DFT results

According to DFT-r2SCAN, N substituting for C (next to 3 Nb and 1 Si) in ZrNb2Si2C5 (P3m1) (1 in 20) has an electronic density of states near the Fermi level (within about 0.4 eV) of 0.274 states/eV per atom.

At the DFT-PBEsol level, the (11-20) surface of ZnReF6 (R-3) (7.8 Å film) shows a surface energy σ of 0.64 J/m².